| formula | symmetry | system | method | result |
|---|---|---|---|---|
| (1 0 0) Ga2Al3As5 surface | I-4m2 | film 4.1 angstroms in thickness | DFT (PBE) | avg. NN distance r_NN 2.420 Å; slab thickness d between the centres of the outermost atoms 2.983 Å; minimum atomic pair distance r_min 2.410 Å |
| YSc4N5 | I4/m | (001) surface, 9.1 Å film | r2SCAN meta-GGA | avg. NN distance r_NN 2.215 Å; slab thickness d between the centres of the outermost atoms 7.113 Å; minimum atomic pair distance r_min 2.189 Å |
| (11-20) ZrNbCN surface | R3m | film 6.4 angstroms in thickness | DFT (PBEsol) | avg. NN distance r_NN 2.105 Å; slab thickness d between the centres of the outermost atoms 4.774 Å; minimum atomic pair distance r_min 2.031 Å |
| VCrP2Se8 | C2 | two-dimensional (2D) nanosheet, 1L nanosheet | rVV10 | avg. NN distance r_NN 2.310 Å; out-of-plane distance between the outermost atoms 4.016 Å; cell parameter a 7.657 Å; b-axis lattice constant 11.70 Å |
| (0 0 1) rock-salt rubidium chloride surface | Fm-3m | film 16.7 angstroms in thickness | r2SCAN meta-GGA | avg. NN distance r_NN 3.286 Å; slab thickness d between the centres of the outermost atoms 13.19 Å; minimum atomic pair distance r_min 3.275 Å |
| (0 0 1) CoAl4 surface | I4/m | film 5.7 angstroms in thickness | DFT (PBEsol) | avg. NN distance r_NN 2.535 Å; slab thickness d between the centres of the outermost atoms 4.067 Å; minimum atomic pair distance r_min 2.458 Å |
| SnGeBi2Sb2Te8 | - | two-dimensional (2D) nanosheet | DFT (PBE) | avg. NN distance r_NN 3.040 Å; out-of-plane distance between the outermost atoms 11.13 Å; cell parameter a 4.372 Å; b-axis lattice constant 7.598 Å; mean interatomic distance between tin and its 6 nearest neighbouring atoms 3.151 Å; mean interatomic distance between germanium and its 6 nearest neighbouring atoms 3.050 Å |
| (11-20) Ga2AlN3 surface | P3m1 | film 8.0 angstroms in thickness | DFT (PBE) | avg. NN distance r_NN 1.887 Å; slab thickness d between the centres of the outermost atoms 6.529 Å; minimum atomic pair distance r_min 1.805 Å |